Relaxed structures from a DFT study of these cases:
- (2,4-dimethylpentadienyl)(ethylcyclopentadienyl)ruthenium adsorbed on a full inhibitor layer of 3-hexyne (bound by hexyne → C6H9* + ½ H2; 2.7 per nm²) on bare Cu(111)
- the reaction Ru(EtCp)(dmpd) → C14H19Ru* + H* (by C-H scission; Ru(EtCp)(dmpd) = (2,4-dimethylpentadienyl)(ethylcyclopentadienyl)ruthenium) at a full inhibitor layer of 3-hexyne (bound by hexyne → C6H9* + ½ H2; 2.7 per nm²) on bare Cu(111)
- the reaction Ru(EtCp)(dmpd) → Ru(dmpd)* + EtCp* (Ru(EtCp)(dmpd) = (2,4-dimethylpentadienyl)(ethylcyclopentadienyl)ruthenium) at a full inhibitor layer of 3-hexyne (bound by hexyne → C6H9* + ½ H2; 2.7 per nm²) on bare Cu(111)
- (2,4-dimethylpentadienyl)(ethylcyclopentadienyl)ruthenium adsorbed on a full inhibitor layer of 3-hexyne (bound by hexyne → C6H9* + ½ H2; 2.7 per nm²), less one molecule per cell, on bare Cu(111)
- the reaction Ru(EtCp)(dmpd) → C14H19Ru* + H* (by C-H scission; Ru(EtCp)(dmpd) = (2,4-dimethylpentadienyl)(ethylcyclopentadienyl)ruthenium) at a full inhibitor layer of 3-hexyne (bound by hexyne → C6H9* + ½ H2; 2.7 per nm²), less one molecule per cell, on bare Cu(111)

They can include metastable forms and reference structures, such as a clean host or a free molecule. Learned potentials proposed many of the starting structures, and made any amorphous part.

A slab (C38Cu108H56Ru), relaxed in r2SCAN+rVV10 with the first 54 atoms held:
203
Lattice="13.0813 0 0 -6.5407 11.3288 0 0 0 30" pbc="T T F"
Cu 2.907 0 6
Cu 7.267 0 6
Cu 11.628 0 6
Cu 0.727 1.259 6
Cu 5.087 1.259 6
Cu 9.448 1.259 6
Cu -1.454 2.518 6
Cu 2.907 2.518 6
Cu 7.267 2.518 6
Cu 0.727 3.776 6
Cu 5.087 3.776 6
Cu 9.448 3.776 6
Cu -1.454 5.035 6
Cu 2.907 5.035 6
Cu 7.267 5.035 6
Cu -3.634 6.294 6
Cu 0.727 6.294 6
Cu 5.087 6.294 6
Cu -1.454 7.553 6
Cu 2.907 7.553 6
Cu 7.267 7.553 6
Cu -3.634 8.811 6
Cu 0.727 8.811 6
Cu 5.087 8.811 6
Cu -5.814 10.07 6
Cu -1.453 10.07 6
Cu 2.907 10.07 6
Cu 1.454 0 8.056
Cu 5.814 0 8.056
Cu 10.174 0 8.056
Cu -0.727 1.259 8.056
Cu 3.634 1.259 8.056
Cu 7.994 1.259 8.056
Cu 1.454 2.518 8.056
Cu 5.814 2.518 8.056
Cu 10.174 2.518 8.056
Cu -0.727 3.776 8.056
Cu 3.634 3.776 8.056
Cu 7.994 3.776 8.056
Cu -2.907 5.035 8.056
Cu 1.454 5.035 8.056
Cu 5.814 5.035 8.056
Cu -0.727 6.294 8.056
Cu 3.634 6.294 8.056
Cu 7.994 6.294 8.056
Cu -2.907 7.553 8.056
Cu 1.454 7.553 8.056
Cu 5.814 7.553 8.056
Cu -5.087 8.811 8.056
Cu -0.727 8.811 8.056
Cu 3.634 8.811 8.056
Cu -2.907 10.07 8.056
Cu 1.454 10.07 8.056
Cu 5.814 10.07 8.056
Cu 2.157 1.221 10.133
Cu 6.526 1.246 10.128
Cu 10.893 1.232 10.124
Cu 0.001 2.51 10.099
Cu 4.367 2.493 10.088
Cu 8.737 2.485 10.11
Cu 2.167 3.749 10.072
Cu -2.166 3.762 10.115
Cu 6.541 3.793 10.093
Cu -0.008 5.021 10.135
Cu 4.32 5.032 10.117
Cu 8.694 5.031 10.09
Cu -2.181 6.261 10.087
Cu 2.163 6.275 10.079
Cu 6.516 6.296 10.098
Cu 0.005 7.526 10.097
Cu 4.367 7.539 10.11
Cu 8.709 7.543 10.084
Cu -2.174 8.814 10.076
Cu 2.181 8.816 10.062
Cu 6.531 8.777 10.127
Cu -4.345 10.071 10.093
Cu -0.013 10.088 10.108
Cu -2.166 11.323 10.102
Cu 6.523 11.305 10.084
Cu 8.698 0.015 10.162
Cu 4.385 10.054 10.154
Cu 2.905 2.494 12.086
Cu -1.446 2.567 12.13
Cu 7.274 2.569 12.082
Cu 5.067 3.764 12.087
Cu 9.42 3.817 12.073
Cu -3.6 6.284 12.105
Cu -1.455 7.55 12.069
Cu 2.877 7.557 12.063
Cu -3.618 8.774 12.101
Cu 0.744 8.818 12.067
Cu -5.748 10.037 12.075
Cu 2.898 10.04 12.099
Cu 0.706 1.192 12.171
Cu 5.074 1.347 12.216
Cu 0.753 3.68 12.162
Cu 2.821 5.006 12.171
Cu -1.462 5.051 12.242
Cu 7.233 5.081 12.187
Cu 4.974 6.194 12.194
Cu 0.734 6.396 12.211
Cu 7.378 7.541 12.194
Cu 5.085 8.761 12.246
Cu -1.481 9.963 12.179
Cu 5.125 11.213 12.233
Cu -3.585 11.312 12.2
Cu 7.267 0.012 12.261
Cu 9.469 1.252 12.283
C -0.681 1.319 13.692
C 11.055 1.34 13.741
C 0.055 4.986 13.696
C 1.405 5.016 13.666
C 6.553 6.376 13.678
C 5.588 7.34 13.713
C -2.171 11.297 13.674
C -0.819 11.317 13.688
C -1.175 4.976 14.34
C 9.827 1.35 14.388
C 5.054 8.425 14.383
C 0.382 11.218 14.369
H 9.553 3.485 14.504
H 3.975 8.46 14.514
H -1.552 3.999 14.628
H 0.333 9.082 14.647
H 7.359 0.818 14.718
H -1.358 7.096 14.708
H 9.499 0.395 14.792
H 0.926 2.172 14.798
H 5.686 4.015 14.837
H 3.236 4.829 14.782
H 7.945 5.178 14.79
H 3.278 2.144 14.914
H 6.903 9.365 14.93
H -3.922 11.011 14.881
C 3.652 0.012 15.014
H 0.726 0.462 15.028
C 0.167 1.4 14.956
H 8.148 2.573 15.023
C 9.241 2.579 15.032
C 2.18 5.033 14.975
C 7.013 5.72 14.973
H -2.827 6.173 15.034
H 2.297 7.188 14.999
H 1.908 9.806 14.976
C -1.736 6.147 15.1
C 0.828 9.963 15.066
C 5.873 9.295 15.288
H 5.454 10.301 15.341
C 3.692 1.412 15.615
H 1.806 4.225 15.618
C 5.98 4.774 15.572
C 2.026 6.377 15.68
H 7.241 6.52 15.688
H -2.405 10.634 15.7
H 4.722 1.707 15.83
H -3.488 8.512 15.766
H 5.083 5.319 15.875
H 0.991 6.54 15.989
H 9.566 2.659 16.079
H 0.587 10.018 16.134
H -1.463 6.083 16.163
C -0.576 1.661 16.26
H -1.061 2.64 16.253
H 5.901 8.886 16.307
H 11.737 0.909 16.45
H 6.383 4.261 16.45
H 3.122 1.456 16.548
H 2.665 6.437 16.565
C -3.98 8.474 16.728
H -4.724 10.56 16.987
H 0.127 1.646 17.098
H -0.622 8.119 17.231
H 9.384 6.343 17.364
C -4.637 9.555 17.37
C -4.082 7.33 17.58
C -0.878 8.723 18.098
H -0.369 9.677 18.119
H -0.956 6.062 18.375
H 6.551 5.56 18.544
C -5.156 9.084 18.616
Ru -2.967 8.9 18.652
C 8.269 7.7 18.756
H -1.253 11.058 18.911
H 5.694 6.882 19.332
C -1.124 7.992 19.298
H 7.357 9.667 19.327
C -2.214 10.812 19.34
H 3.639 0.325 19.358
C -0.865 6.511 19.365
C 6.467 6.124 19.475
H 0.156 6.324 19.711
C 7.805 6.775 19.834
H -1.552 6.001 20.043
H 8.56 6.001 19.999
H 6.135 5.441 20.259
C -1.742 8.616 20.425
C -2.344 9.912 20.442
H 7.709 7.328 20.773
H -1.983 7.965 21.261
H -4.055 10.908 21.271
C -3.254 10.242 21.595
H -3.7 9.349 22.036
H -2.695 10.765 22.378

A slab (C38Cu108H56Ru), relaxed in r2SCAN+rVV10 with the first 54 atoms held:
203
Lattice="13.0813 0 0 -6.5407 11.3288 0 0 0 30" pbc="T T F"
Cu 2.907 0 6
Cu 7.267 0 6
Cu 11.628 0 6
Cu 0.727 1.259 6
Cu 5.087 1.259 6
Cu 9.448 1.259 6
Cu -1.454 2.518 6
Cu 2.907 2.518 6
Cu 7.267 2.518 6
Cu 0.727 3.776 6
Cu 5.087 3.776 6
Cu 9.448 3.776 6
Cu -1.454 5.035 6
Cu 2.907 5.035 6
Cu 7.267 5.035 6
Cu -3.634 6.294 6
Cu 0.727 6.294 6
Cu 5.087 6.294 6
Cu -1.454 7.553 6
Cu 2.907 7.553 6
Cu 7.267 7.553 6
Cu -3.634 8.811 6
Cu 0.727 8.811 6
Cu 5.087 8.811 6
Cu -5.814 10.07 6
Cu -1.453 10.07 6
Cu 2.907 10.07 6
Cu 1.454 0 8.056
Cu 5.814 0 8.056
Cu 10.174 0 8.056
Cu -0.727 1.259 8.056
Cu 3.634 1.259 8.056
Cu 7.994 1.259 8.056
Cu 1.454 2.518 8.056
Cu 5.814 2.518 8.056
Cu 10.174 2.518 8.056
Cu -0.727 3.776 8.056
Cu 3.634 3.776 8.056
Cu 7.994 3.776 8.056
Cu -2.907 5.035 8.056
Cu 1.454 5.035 8.056
Cu 5.814 5.035 8.056
Cu -0.727 6.294 8.056
Cu 3.634 6.294 8.056
Cu 7.994 6.294 8.056
Cu -2.907 7.553 8.056
Cu 1.454 7.553 8.056
Cu 5.814 7.553 8.056
Cu -5.087 8.811 8.056
Cu -0.727 8.811 8.056
Cu 3.634 8.811 8.056
Cu -2.907 10.07 8.056
Cu 1.454 10.07 8.056
Cu 5.814 10.07 8.056
Cu 8.733 0.005 10.095
Cu 2.137 1.234 10.124
Cu 10.896 1.239 10.128
Cu 6.533 1.262 10.096
Cu -0.005 2.51 10.101
Cu 4.361 2.491 10.078
Cu 8.755 2.495 10.103
Cu 2.176 3.717 10.111
Cu -2.16 3.778 10.128
Cu 6.547 3.786 10.097
Cu -0.008 5.026 10.136
Cu 4.323 5.025 10.116
Cu 8.699 5.036 10.094
Cu -2.175 6.276 10.106
Cu 2.163 6.274 10.066
Cu 6.515 6.289 10.099
Cu -0.001 7.539 10.106
Cu 4.355 7.53 10.118
Cu 8.709 7.54 10.087
Cu -2.175 8.829 10.089
Cu 2.166 8.811 10.065
Cu 6.525 8.764 10.108
Cu -4.352 10.077 10.102
Cu -0.03 10.084 10.102
Cu -2.196 11.326 10.136
Cu 6.515 11.3 10.083
Cu 4.379 10.047 10.156
Cu 7.302 0.018 12.095
Cu -1.476 2.578 12.148
Cu 7.312 2.563 12.085
Cu 5.07 3.755 12.07
Cu 9.424 3.833 12.084
Cu 2.811 4.998 12.147
Cu -3.591 6.294 12.125
Cu -1.458 7.605 12.096
Cu 2.867 7.565 12.069
Cu -3.634 8.793 12.089
Cu 0.719 8.856 12.108
Cu 2.875 10.028 12.097
Cu 7.273 10.011 12.065
Cu 0.608 1.191 12.176
Cu 5.221 1.311 12.183
Cu 2.934 2.419 12.174
Cu 0.747 3.659 12.173
Cu 7.23 5.069 12.187
Cu 4.961 6.198 12.203
Cu 0.74 6.412 12.165
Cu 7.368 7.521 12.189
Cu 5.089 8.751 12.24
Cu -1.483 10.07 12.24
Cu 5.077 11.204 12.239
Cu -3.766 11.302 12.221
Cu 9.436 1.242 12.254
Cu -1.455 5.09 12.279
C 1.398 5.092 13.63
C 4.549 0.151 13.684
C 3.707 1.235 13.657
C 12.265 1.334 13.71
C 0.059 4.816 13.672
C 6.505 6.294 13.675
C 5.669 7.373 13.694
C 10.929 1.196 13.764
C 9.683 1.129 14.367
C -1.085 4.992 14.436
C 5.265 8.502 14.388
C -1.647 10.369 14.424
H 4.839 3.621 14.506
H 2.729 7.253 14.508
H 9.339 0.131 14.636
H -1.734 4.138 14.606
H 4.207 8.65 14.585
H -0.601 10.106 14.552
H 9.293 3.234 14.671
H 9.006 5.861 14.711
H 0.61 2.417 14.832
H 3.19 4.798 14.792
H 7.213 9.328 14.769
H 2.62 2.582 14.946
H 6.918 4.544 14.862
C 2.189 5.211 14.923
H -0.783 7.061 14.943
H 0.76 0.693 15.012
C 0.024 1.503 14.97
C 3.525 1.974 14.976
C 6.887 5.629 14.991
H 7.947 2.171 15.09
C 9.034 2.266 15.11
H -3.655 9.996 15.083
H -2.585 8.595 15.216
C 6.218 9.305 15.224
H 5.641 2.286 15.324
C 4.719 2.865 15.291
C 2.325 6.667 15.34
C -2.636 9.681 15.319
H 5.864 10.329 15.333
C -1.213 6.155 15.38
C 8.254 6.098 15.471
H -2.254 6.355 15.632
H 1.356 7.097 15.593
H 8.277 7.178 15.632
H 1.694 4.635 15.718
H 6.117 5.847 15.742
H 3.395 1.232 15.776
H 0.996 10.718 15.799
H 9.35 2.262 16.163
H 4.596 3.379 16.249
H 3 6.771 16.194
H 6.315 8.872 16.23
H 1.612 9.058 16.152
C -0.753 1.605 16.277
H -1.365 2.51 16.294
H -0.679 5.946 16.318
H 6.352 0.599 16.367
H 11.658 0.756 16.425
H 8.529 5.595 16.402
H -2.413 9.93 16.364
C 1.387 10.043 16.548
H -0.063 1.648 17.123
H 4.357 10.064 17.339
C 6.187 0.654 17.432
H -1.318 7.918 17.591
C 2.271 10.505 17.567
H 5.206 1.051 17.684
H 3.359 8.664 17.706
H 1.332 6.921 17.837
C 3.502 9.722 17.932
C 8.482 0.323 18.349
C 7.223 0.997 18.355
Ru 0.319 10.199 18.437
C -0.973 8.423 18.481
H -2.572 9.934 18.846
C 1.167 6.996 18.914
H -0.345 5.438 18.971
H 3.758 9.825 18.988
H 7.197 2.99 19.14
H 9.161 0.567 19.162
H 1.302 4.845 19.213
C 0.24 8.132 19.198
C -1.644 9.478 19.156
C 0.618 5.666 19.435
H 2.142 7.199 19.368
C 6.955 1.974 19.468
H 5.897 1.964 19.736
C 0.295 9.026 20.314
C -0.864 9.857 20.288
H 7.544 1.754 20.36
H 0.465 5.702 20.515
H -1.112 10.635 20.995
H 1.074 9.046 21.063

A slab (C24Cu108H36), relaxed in r2SCAN+rVV10 with the first 54 atoms held:
168
Lattice="13.0813 0 0 -6.5407 11.3288 0 0 0 25" pbc="T T F"
Cu 2.907 0 6
Cu 7.267 0 6
Cu 11.628 0 6
Cu 0.727 1.259 6
Cu 5.087 1.259 6
Cu 9.448 1.259 6
Cu -1.454 2.518 6
Cu 2.907 2.518 6
Cu 7.267 2.518 6
Cu 0.727 3.776 6
Cu 5.087 3.776 6
Cu 9.448 3.776 6
Cu -1.454 5.035 6
Cu 2.907 5.035 6
Cu 7.267 5.035 6
Cu -3.634 6.294 6
Cu 0.727 6.294 6
Cu 5.087 6.294 6
Cu -1.454 7.553 6
Cu 2.907 7.553 6
Cu 7.267 7.553 6
Cu -3.634 8.811 6
Cu 0.727 8.811 6
Cu 5.087 8.811 6
Cu -5.814 10.07 6
Cu -1.453 10.07 6
Cu 2.907 10.07 6
Cu 1.454 0 8.056
Cu 5.814 0 8.056
Cu 10.174 0 8.056
Cu -0.727 1.259 8.056
Cu 3.634 1.259 8.056
Cu 7.994 1.259 8.056
Cu 1.454 2.518 8.056
Cu 5.814 2.518 8.056
Cu 10.174 2.518 8.056
Cu -0.727 3.776 8.056
Cu 3.634 3.776 8.056
Cu 7.994 3.776 8.056
Cu -2.907 5.035 8.056
Cu 1.454 5.035 8.056
Cu 5.814 5.035 8.056
Cu -0.727 6.294 8.056
Cu 3.634 6.294 8.056
Cu 7.994 6.294 8.056
Cu -2.907 7.553 8.056
Cu 1.454 7.553 8.056
Cu 5.814 7.553 8.056
Cu -5.087 8.811 8.056
Cu -0.727 8.811 8.056
Cu 3.634 8.811 8.056
Cu -2.907 10.07 8.056
Cu 1.454 10.07 8.056
Cu 5.814 10.07 8.056
Cu 8.731 0.006 10.091
Cu 2.137 1.234 10.122
Cu 10.897 1.24 10.126
Cu 6.53 1.264 10.097
Cu -0.004 2.513 10.107
Cu 4.361 2.491 10.079
Cu 8.754 2.497 10.101
Cu 2.175 3.718 10.114
Cu -2.159 3.779 10.128
Cu 6.546 3.787 10.096
Cu -0.005 5.025 10.139
Cu 4.323 5.023 10.114
Cu 8.699 5.037 10.094
Cu -2.175 6.275 10.107
Cu 2.164 6.273 10.068
Cu 6.516 6.289 10.1
Cu -0.001 7.536 10.106
Cu 4.355 7.529 10.114
Cu 8.709 7.539 10.088
Cu -2.175 8.831 10.092
Cu 2.166 8.81 10.062
Cu 6.527 8.763 10.107
Cu -4.354 10.076 10.101
Cu -0.03 10.083 10.1
Cu -2.196 11.326 10.14
Cu 6.515 11.3 10.086
Cu 4.38 10.047 10.152
Cu 7.297 0.02 12.088
Cu 7.311 2.566 12.084
Cu 5.069 3.756 12.073
Cu 9.427 3.834 12.081
Cu -3.589 6.293 12.126
Cu -1.457 7.605 12.095
Cu 2.868 7.566 12.068
Cu -3.633 8.794 12.091
Cu 0.719 8.855 12.103
Cu 2.872 10.027 12.087
Cu 7.269 10.009 12.067
Cu 0.602 1.195 12.183
Cu 9.433 1.244 12.24
Cu 5.218 1.318 12.195
Cu 2.933 2.419 12.169
Cu -1.476 2.579 12.152
Cu 0.748 3.668 12.188
Cu 2.816 4.995 12.154
Cu 7.229 5.068 12.189
Cu 4.959 6.196 12.193
Cu 0.745 6.411 12.166
Cu 7.373 7.519 12.194
Cu 5.092 8.748 12.233
Cu -1.478 10.071 12.25
Cu 5.073 11.2 12.238
Cu -3.774 11.298 12.212
Cu -1.445 5.087 12.281
C 3.673 1.195 13.644
C 4.562 0.152 13.693
C 12.237 1.338 13.716
C 0.09 4.843 13.7
C 1.427 5.114 13.652
C 6.492 6.277 13.674
C 5.662 7.361 13.684
C 10.903 1.174 13.764
C 9.649 1.125 14.354
C -1.075 5.008 14.431
C 5.256 8.485 14.382
C -1.613 10.384 14.443
H 9.274 0.133 14.602
H -1.694 4.134 14.618
H 2.583 7.359 14.586
H 4.196 8.638 14.562
H -0.559 10.153 14.578
H 9.331 3.235 14.686
H 8.969 5.709 14.713
H 2.629 2.682 14.799
H 5.087 3.258 14.761
H 3.256 4.916 14.782
H 7.211 9.262 14.822
C 3.403 1.929 14.949
H 0.572 2.406 14.866
H 6.813 4.527 14.885
C 2.229 5.26 14.94
H -0.803 7.088 14.879
H 0.73 0.68 15.004
C -0.01 1.487 14.981
H 7.922 2.226 15.011
C 6.843 5.613 14.998
C 9.011 2.272 15.092
H -3.62 9.989 15.083
H -2.536 8.605 15.242
C 6.201 9.274 15.24
C -1.279 6.206 15.315
C -2.601 9.689 15.336
H 5.874 10.309 15.321
C 2.269 6.711 15.411
C 4.655 2.589 15.512
C 8.235 6.014 15.466
H -2.336 6.421 15.455
H 8.32 7.096 15.592
H 3.006 1.206 15.674
H 1.788 4.627 15.722
H 6.091 5.886 15.749
H 1.288 7.056 15.736
H 5.409 1.839 15.764
H 9.276 2.238 16.158
H 2.976 6.833 16.235
C -0.789 1.549 16.288
H 11.664 2.441 16.322
H -0.842 6.038 16.308
H 6.244 8.855 16.254
H 11.642 0.682 16.423
H 4.427 3.174 16.406
H 8.484 5.528 16.413
H -2.412 9.943 16.386
H -0.099 1.592 17.134

A slab (C24Cu108H36), relaxed in r2SCAN+rVV10 with the first 54 atoms held:
168
Lattice="13.0813 0 0 -6.5407 11.3288 0 0 0 25" pbc="T T F"
Cu 2.907 0 6
Cu 7.267 0 6
Cu 11.628 0 6
Cu 0.727 1.259 6
Cu 5.087 1.259 6
Cu 9.448 1.259 6
Cu -1.454 2.518 6
Cu 2.907 2.518 6
Cu 7.267 2.518 6
Cu 0.727 3.776 6
Cu 5.087 3.776 6
Cu 9.448 3.776 6
Cu -1.454 5.035 6
Cu 2.907 5.035 6
Cu 7.267 5.035 6
Cu -3.634 6.294 6
Cu 0.727 6.294 6
Cu 5.087 6.294 6
Cu -1.454 7.553 6
Cu 2.907 7.553 6
Cu 7.267 7.553 6
Cu -3.634 8.811 6
Cu 0.727 8.811 6
Cu 5.087 8.811 6
Cu -5.814 10.07 6
Cu -1.453 10.07 6
Cu 2.907 10.07 6
Cu 1.454 0 8.056
Cu 5.814 0 8.056
Cu 10.174 0 8.056
Cu -0.727 1.259 8.056
Cu 3.634 1.259 8.056
Cu 7.994 1.259 8.056
Cu 1.454 2.518 8.056
Cu 5.814 2.518 8.056
Cu 10.174 2.518 8.056
Cu -0.727 3.776 8.056
Cu 3.634 3.776 8.056
Cu 7.994 3.776 8.056
Cu -2.907 5.035 8.056
Cu 1.454 5.035 8.056
Cu 5.814 5.035 8.056
Cu -0.727 6.294 8.056
Cu 3.634 6.294 8.056
Cu 7.994 6.294 8.056
Cu -2.907 7.553 8.056
Cu 1.454 7.553 8.056
Cu 5.814 7.553 8.056
Cu -5.087 8.811 8.056
Cu -0.727 8.811 8.056
Cu 3.634 8.811 8.056
Cu -2.907 10.07 8.056
Cu 1.454 10.07 8.056
Cu 5.814 10.07 8.056
Cu 8.709 0.014 10.12
Cu 2.144 1.235 10.108
Cu 10.903 1.237 10.113
Cu 6.537 1.261 10.087
Cu 0 2.518 10.103
Cu 4.366 2.476 10.094
Cu 8.738 2.493 10.106
Cu -2.164 3.763 10.12
Cu 2.167 3.751 10.075
Cu 6.534 3.802 10.09
Cu -0.006 5.031 10.133
Cu 4.316 5.023 10.124
Cu 8.698 5.035 10.09
Cu -2.169 6.27 10.096
Cu 2.156 6.276 10.081
Cu 6.514 6.298 10.096
Cu 4.363 7.533 10.111
Cu 8.713 7.543 10.084
Cu -2.168 8.834 10.098
Cu 2.153 8.811 10.083
Cu 6.533 8.772 10.132
Cu 4.392 10.044 10.131
Cu -4.362 10.056 10.072
Cu -0.006 10.076 10.138
Cu -2.185 11.317 10.087
Cu 6.524 11.303 10.087
Cu 0.018 7.557 10.158
Cu 2.935 10.049 12.044
Cu 2.917 2.45 12.089
Cu -1.44 2.566 12.145
Cu 7.269 2.583 12.072
Cu 5.049 3.699 12.095
Cu 9.427 3.825 12.077
Cu -3.608 6.293 12.1
Cu 2.867 7.543 12.051
Cu -1.487 7.593 12.085
Cu -3.635 8.805 12.111
Cu -5.771 10.025 12.087
Cu -3.691 11.315 12.117
Cu 7.343 0.122 12.181
Cu 0.677 1.211 12.177
Cu 5.09 1.204 12.173
Cu 9.497 1.281 12.229
Cu 0.762 3.69 12.155
Cu -1.46 5.047 12.241
Cu 2.802 4.999 12.166
Cu 7.228 5.068 12.18
Cu 4.962 6.152 12.199
Cu 0.709 6.41 12.246
Cu 7.375 7.534 12.197
Cu 5.08 8.733 12.25
Cu -1.566 10.075 12.226
Cu 5.124 11.196 12.222
Cu 0.732 8.888 12.266
C -0.745 1.289 13.705
C 1.378 5.007 13.7
C 6.554 6.333 13.662
C 5.596 7.305 13.697
C -0.727 11.282 13.714
C 10.996 1.202 13.754
C 0.033 5.045 13.751
C 0.231 10.33 13.769
C 9.735 1.188 14.337
C -1.207 4.829 14.34
C 5.079 8.381 14.397
C 0.888 9.298 14.405
H 1.975 9.344 14.445
H 4.001 8.423 14.541
H 9.341 0.213 14.619
H 9.494 3.309 14.619
H -1.4 3.795 14.618
H -2.011 6.822 14.585
H 5.469 1.796 14.748
H 7.799 4.956 14.749
H 0.833 2.162 14.836
H 2.954 4.13 14.829
C 5.359 0.724 14.948
H 0.729 0.438 14.988
H 4.277 0.566 15.038
C 0.115 1.344 14.964
H 8.047 2.367 14.974
C 2.235 4.947 14.957
C 7.004 5.675 14.959
H 2.846 5.857 14.98
H 6.957 9.251 14.967
C 9.137 2.371 15.051
H 5.413 4.223 15.051
C -2.021 5.851 15.084
H -3.062 5.532 15.155
H 0.472 7.331 15.175
H -0.858 8.483 15.336
C 5.922 9.213 15.318
C 0.226 8.373 15.381
H 5.541 10.232 15.374
H 7.443 6.46 15.591
C 5.87 4.977 15.7
H 5.092 5.686 15.988
H 9.403 2.357 16.117
H -1.636 5.984 16.105
H 7.144 0.447 16.157
C 6.06 0.36 16.251
C -0.643 1.511 16.276
H -1.179 2.462 16.309
H 0.868 3.881 16.27
C 1.483 4.781 16.272
H 5.919 8.798 16.334
H 11.705 0.717 16.425
H 0.555 8.599 16.403
H 0.826 5.629 16.471
H 6.239 4.482 16.601
H -0.708 10.665 16.55
H 5.735 1.027 17.052
H 0.053 1.491 17.118
H 2.192 4.703 17.1
